DFT results

formula; space group; functional; compression modulus [GPa]
C24H28O11S2; C2; r2SCAN+rVV10; 12
SrYCuTe3; P2_1/m, No. 11; r2SCAN+rVV10; 41
TaNi2Te2S; P2_1/m, No. 11; r2SCAN+rVV10; 40
CuMg5Ni2O8; P4/mmm, No. 123; r2SCAN+U; 181
Rb2Sc2As2O; I4/mmm, No. 139; r2SCAN+rVV10; 41
PdGeTe; Pca21; r2SCAN meta-GGA; 95
La2MnPd9; P4/mmm, No. 123; r2SCAN meta-GGA; 128
ZrRhPtCu; Pmmm, No. 47; r2SCAN meta-GGA; 204
Hf4BiSbP2; P-6m2; r2SCAN meta-GGA; 125
LaRuZn2; Pnma, No. 62; r2SCAN meta-GGA; 86
MnGaAl; P4_2/mmc, No. 131; r2SCAN meta-GGA; 92
Hf5Ga2C3; R-3m, No. 166; r2SCAN meta-GGA; 161
Sc4TeSe2; Cmcm, No. 63; r2SCAN meta-GGA; 79
AgCu3S2; Ibam, No. 72; r2SCAN meta-GGA; 58
Ni3Cu3Ga2; Pmmm, No. 47; r2SCAN meta-GGA; 179
Ca2ZnN2; C2/m; r2SCAN meta-GGA; 68
LaNi2Ir; R-3m, No. 166; r2SCAN meta-GGA; 124
Sr4Pd3In; Pmm2, No. 25; r2SCAN meta-GGA; 37
La2Zr2O5Te2; I4/mmm; r2SCAN+rVV10; 63
Bi2MgS4; C2/m; r2SCAN meta-GGA; 33
Zr2S; Pnnm, No. 58; r2SCAN meta-GGA; 136
Ba6Mg23In; Fm-3m, No. 225; r2SCAN meta-GGA; 26
CaAg2Zn2; I4/mmm, No. 139; r2SCAN meta-GGA; 64
Cs2CeO3; Cmc21; r2SCAN meta-GGA; 37
Ba2AlGe2; C2/m; r2SCAN meta-GGA; 39
Rb3InSi5O12(OH)2; Cc, No. 9; r2SCAN meta-GGA; 48
CuInSeS; R3m, No. 160; r2SCAN meta-GGA; 64
C6H6CeNO8S; P-1, No. 2; r2SCAN+rVV10; 41
La4PtAg3; P4/mmm, No. 123; r2SCAN meta-GGA; 62
SrAgTeF; P4/nmm, No. 129; r2SCAN meta-GGA; 52
ZrTi2PdO; I4/mcm, No. 140; r2SCAN meta-GGA; 172
Ce4Rh4Si3; C2/c, No. 15; r2SCAN meta-GGA; 88